Calculated properties

crystal  system  functional  remark  result
Ti diffusion along the Σ9 (114)[1-10] symmetric tilt grain boundary in bcc Mo  -  RPBE  the same calculation in r2SCAN missed its lab check  energy difference between substitutional Ti and the most stable state of Ti there 0.00 eV; energy of the Ti–vacancy pair on the Mo lattice sites above the Ti ground-state configuration there 1.45 eV; relative stability of the Ti interstitial/interstitialcy (energy above the lowest-energy Ti state there) 1.30 eV
Ti migration along the N-terminated Rh(111)/TiN(111) coincidence interface  domain-matched at 16:13 surface unit cells, 13.9° twist, TiN carrying strains of -0.4% and -0.4%  r²SCAN  this method missed its lab check; an idealized interface  energy difference between substitutional Ti and the most stable state of Ti there 0.00 eV; energy of the Ti–vacancy pair on the Rh lattice sites above the Ti ground-state configuration there 0.41 eV
Ti diffusion along the Σ3 (111)[1-10] symmetric tilt grain boundary in fcc Rh  -  PBEsol  the same calculation in r2SCAN missed its lab check  energy difference between substitutional Ti and the most stable state of Ti there 0.00 eV; energy of the Ti–vacancy pair on the Rh lattice sites above the Ti ground-state configuration there 1.71 eV
Ti grain-boundary diffusion in fcc Ir along the Σ5 (210)[001] symmetric tilt boundary  -  PBEsol  the same calculation in r2SCAN missed its lab check  energy difference between substitutional Ti and the most stable state of Ti there 0.00 eV; energy of the Ti–vacancy pair on the Ir lattice sites above the Ti ground-state configuration there 1.32 eV; relative stability of the Ti interstitial/interstitialcy (energy above the lowest-energy Ti state there) 1.74 eV